| compound | space group | theory | result | experiment |
|---|---|---|---|---|
| KCuS | Pnma, no. 62 | DFT (r2SCAN) | electronic permittivity 3.69; lowest optical vibration at Γ 25 cm⁻¹; highest vibration at Γ, with the longitudinal shift 428 cm⁻¹; mean frequency of the polar vibrations 90 cm⁻¹ | - |
| Li₂SnO₂ | P2₁/m, no. 11 | DFT (r2SCAN) | electronic permittivity 4.75 | - |
| WOCl₄ | I4, no. 79 | DFT (r2SCAN) | electronic permittivity 3.94 | - |
| NaGa2AlF6 | Fm-3m | DFT (r2SCAN) | electronic permittivity 2.99; lowest optical vibration at Γ -55 cm⁻¹; highest vibration at Γ, with the longitudinal shift 634 cm⁻¹ | - |
| monoclinic Na3YCl6 | P21/c | DFT (r2SCAN) | electronic permittivity 2.65; lowest optical vibration -15 cm⁻¹; highest vibration at Γ, with the longitudinal shift 313 cm⁻¹ | - |
| Bi₂HgSe₂Cl₄ | Pnnm, no. 58 | DFT (PBEsol) | electronic permittivity 6.98; lowest optical vibration at Γ 24 cm⁻¹; highest vibration at Γ, with the longitudinal shift 247 cm⁻¹; mean frequency of the polar vibrations 50 cm⁻¹ | - |
| NaMgPO₄ | I4̄, no. 82 | DFT (r2SCAN) | electronic permittivity 2.17; lowest optical vibration at Γ 140 cm⁻¹; highest vibration at Γ, with the longitudinal shift 1136 cm⁻¹ | - |
| SnB₂O₃F₂ | P3, no. 143 | DFT (r2SCAN) | electronic permittivity 3.32 | - |
| LiAlF4 | I-4 | DFT (r2SCAN) | electronic permittivity 1.45 | - |
| RbSnBr₃ | R3c, no. 161 | DFT (r2SCAN) | electronic permittivity 4.19 | - |
| TiO₂(B) | - | DFT (r2SCAN) | electronic permittivity 5.53; lowest optical vibration 126 cm⁻¹; highest vibration at Γ, with the longitudinal shift 1032 cm⁻¹; largest principal refractive index 2.38; largest principal Born charge of Ti 6.61 e | TiO2 (rutile, P42/mnm): electronic permittivity 7.37 (weighted mean over directions) |
| HfTiO4 | P2/c | DFT (r2SCAN) | electronic permittivity 5.39; lowest optical vibration at Γ 96 cm⁻¹; highest vibration at Γ, with the longitudinal shift 817 cm⁻¹ | - |
| Cs₂PdP₂ | Cmcm, no. 63 | DFT (r2SCAN) | electronic permittivity 6.68 | - |
| BaGeSe₃ | Cmc2₁, no. 36 | DFT (r2SCAN) | electronic permittivity 6.65 | - |
| Cs₃Bi₂Cl₉ | P3̄m1, no. 164 | DFT (r2SCAN) | electronic permittivity 3.31 | - |
| TlCl₃ | C2/m, no. 12 | DFT (r2SCAN) | electronic permittivity 3.74 | - |
| RbSe | P-62m | DFT (r2SCAN) | electronic permittivity 3.29 | - |
| SnICl | Pnma | DFT (r2SCAN) | electronic permittivity 6.05 | - |
| Tl₂Sb₂S | P31m, no. 157 | DFT (r2SCAN) | electronic permittivity 14.87 | - |
| CaAl2S4 | I-4 | DFT (r2SCAN) | electronic permittivity 4.32; lowest optical vibration at Γ 100 cm⁻¹; highest vibration at Γ, with the longitudinal shift 533 cm⁻¹; mean frequency of the polar vibrations 144 cm⁻¹ | - |
| NaBiW2O8 | I-4 | DFT (r2SCAN) | electronic permittivity 4.46; lowest optical vibration at Γ 63 cm⁻¹; highest vibration at Γ, with the longitudinal shift 917 cm⁻¹; mean frequency of the polar vibrations 77 cm⁻¹ | - |
| Na₃LuF₆ | Ia3̄, no. 206 | DFT (r2SCAN) | electronic permittivity 1.88; lowest optical vibration at Γ 59 cm⁻¹; highest vibration at Γ, with the longitudinal shift 484 cm⁻¹ | - |
| In2(CN2)3 | C2/m | DFT (r2SCAN) | electronic permittivity 3.82 | - |
| Cs₁₂Zr₆AsF₃₃ | P1, no. 1 | DFT (r2SCAN) | electronic permittivity 2.57; lowest optical vibration 18 cm⁻¹; highest vibration at Γ, with the longitudinal shift 579 cm⁻¹; largest principal Born charge of Zr 6.91 e; largest principal refractive index 1.71 | - |
| Cs₂W₂O₇ | P3̄m1, no. 164 | DFT (r2SCAN) | electronic permittivity 2.31; lowest optical vibration at Γ 22 cm⁻¹; highest vibration at Γ, with the longitudinal shift 1008 cm⁻¹ | - |
| alpha-AlAsO₄ | - | DFT (r2SCAN) | electronic permittivity 2.57; lowest optical vibration 49 cm⁻¹; highest vibration at Γ, with the longitudinal shift 1042 cm⁻¹; width of negative permittivity between 770 and 1250 cm⁻¹ 101 cm⁻¹ | - |
| Cs₃RbAgI₃ | R3̄m, no. 166 | DFT (r2SCAN) | electronic permittivity 3.85 | - |
| RbH | P6₃/mmc, no. 194 | DFT (r2SCAN) | electronic permittivity 2.31; lowest optical vibration at Γ 53 cm⁻¹; highest vibration at Γ, with the longitudinal shift 731 cm⁻¹; mean frequency of the polar vibrations 474 cm⁻¹ | - |
| CaI₃(SCN) | Pmn2₁, no. 31 | DFT (r2SCAN) | electronic permittivity 6.52 | - |
| Rb₄WO₅ | Cm, no. 8 | DFT (r2SCAN) | electronic permittivity 2.71; lowest optical vibration at Γ -34 cm⁻¹; highest vibration at Γ, with the longitudinal shift 866 cm⁻¹ | - |
| BaHgO₂ | Pnnm, no. 58 | DFT (r2SCAN) | electronic permittivity 3.97 | - |
| Na₂PbSCl₂ | I4/mmm, no. 139 | DFT (r2SCAN) | electronic permittivity 5.84; lowest optical vibration 40 cm⁻¹; highest vibration at Γ, with the longitudinal shift 259 cm⁻¹ | - |